H/Cu(111) at a coverage of 9.1 atoms/nm², recoil ejection of Cu from the surface, single MD trajectory, 5.27 eV outward normal recoil of Cu (9 Cu-Cu, 2 Cu-H surface bonds, depth 0.93 Å below the top atom), cell area 0.66 nm², 0 K; r2SCAN molecular dynamics; peak restoring force on Cu 2.20 eV/Å; vertical distance risen by Cu at the point of strongest force 2.71 Å; off-normal flight angle at the point of Cu escape 3 °; parallel kinetic energy E∥ of Cu on clearing the surface 0.00 eV; kinetic energy of the substrate when Cu clears the surface 0.15 eV; maximum atomic displacement in the slab as the Cu atom clears the surface 0.30 Å